{"formula": "Li₄Ba₂Cd₄Si₃Ge", "sg": "Cm", "xc": "r²SCAN", "remark": "doubtful: it includes the strain energy of another functional's geometry", "ΔE_mix vs. R3̄m Li₂BaCd₂Ge₂ and R3̄m Li₂BaCd₂Si₂ [meV/atom]": 0.450}